Calculated properties

GaAlSb₂ [P3m1] was studied in PET-OMAD-S (machine-learned potential), where its volume equals 29 Å³/atom.

Within PBE+D3(BJ), the (001) facet of rock-salt KF (10.8 Å thin film) (remark: doubtful: it includes the strain energy of another functional's geometry) is found to have a surface energy of 0.3 J/m2.

Within LDA, Zr₄Co₄Bi₃Sb [P-43m] (remark: doubtful: it includes the strain energy of another functional's geometry) is found to have an energy of mixing from ZrCoBi and ZrCoSb in the F-43m structure of 2.091 meV/atom.

The (100) facet of MgSiO₃ [C2/m] (10.4 Å thin film) was studied in PBE, where its ionization energy equals 6.5 eV.

Within LAK, an antimony-for-sulfur substitution (Sb_S) in rock-salt CdS (on 1 of 16 sublattice sites) (remark: doubtful: the moment doesn't fit the electron count, so bands are partly filled on this k-mesh) is found to have a net spin moment of the cell of 0.772 μB and a largest spin moment on one atom of 0.142 μB.

ScAlTaVO₈ [I-4] was studied in PET-OMAD-S+D3(BJ) (machine-learned potential), where its highest zone-centre vibration of the computed cell equals 808.6 cm⁻¹.

Within LDA, Nb₃WS₅Te₃ [Cm] (remark: doubtful) is found to have a density of states within about 0.4 eV of the Fermi level of 0.580 states/eV per atom.

Within PBEsol, the (110) facet of Heusler FeCo₂Ge [Fm-3m] (8.0 Å thin film) is found to have a work function of 4.8 eV.

A neutral Ge vacancy (6-fold site) in TiReGe [P31m] (27-atom cell) was studied in PBEsol, where its density of states within about 0.4 eV of the Fermi level equals 0.591 states/eV per atom.

Within r²SCAN+D3(BJ)-ATM, neutral interstitial phosphorus (Pᵢ) in In₂GaP₃ [P3m1] (periodic cell with 24 atoms) (remark: doubtful) is found to have a net spin moment of the cell of 0.333 μB and a largest spin moment on one atom of 0.057 μB.

The (110) facet of SrCaSbI [P4/mmm] (13.2 Å thin film) was studied in PBEsol, where its ionization energy equals 3.6 eV.

ZrTiSi4 [Amm2] was studied in LDA (remark: doubtful: it includes the strain energy of another functional's geometry), where its energy of formation equals -0.7 eV/atom.

Within PBE, the (010) facet of SnGe₂Te₃ [Cm] (4.3 Å thin film) is found to have a calculated band gap of 0.6 eV.

HfTi2N3 [I4/mmm] was studied in PBEsol, where its lowest optical phonon at the zone centre (negative if imaginary) equals 162.6 cm⁻¹.

Within LDA, a 2D form of HgPBr [Cm] (N = 5 layers) is found to have a density of states within about 0.2 eV of the Fermi level of 0.133 states/eV per atom.

The (001) surface of RuO2 [P42/mnm] (4.6 Å film) was studied in r2SCAN (remark: doubtful: it includes the strain energy of another functional's geometry), where its surface energy equals 2.3 J/m2.

The (100) surface of Na2TeO3 [Pma2] (5.3 Å film) was studied in PET-OMAD-S (machine-learned potential), where its surface energy equals 0.4 J/m2.

Within GFN1-xTB (tight binding), a neutral carbon vacancy defect (Vac_C) in Si₄CGe₃ [Amm2] (periodic cell with 32 atoms) is found to have a density of states within about 0.4 eV of the Fermi level of 0.316 states/eV per atom.

A 2D form of WSSe was studied in PBE (remark: doubtful), where its ionization energy equals 5.6 eV.

A neutral H interstitial in HfZrSe4 [P-3m1] (24-atom cell, from the pure elements) was studied in optB86b-vdW (remark: doubtful: it includes the strain energy of another functional's geometry), where its defect formation energy equals 1.0 eV.

Within r2SCAN, Ba₃SrH₆N₂Se₁₂ [P-6] is found to have an energy of formation of -0.6 eV/atom.

Within r2SCAN, wurtz-stannite Li₂CdGeS₄ is found to have a hole mass (harmonic mean over directions) of 0.839 m_e.

The (001) facet of NaCl-type YSb (9.2 Å thin film) was studied in PBEsol, where its surface energy equals 0.6 J/m2.

A sheet of IrTe2 [P-3m1] (3 layers) was studied in PBE, where its density of states within about 0.2 eV of the Fermi level equals 0.714 states/eV per atom.